| formula | space group | case | theory | substitution energy E_sub [eV] |
|---|---|---|---|---|
| Sc3Ir2Ni | P-3m1, no. 164 | Ru_{Ir} defect (site 2 of 3), 1 in every 12 substituted | MACE-MPA-0 (machine-learned potential) | 0.68 |
| yuanjiangite (AuSn) | - | Cr_{Au} defect, 1 in every 16 substituted | DFT-r2SCAN | 0.60 |